DFT results

r2SCAN with the gap of HSE06, with independent particles run on ScGaN2 [Pna21] finished: n_max at 532 nm = 2.43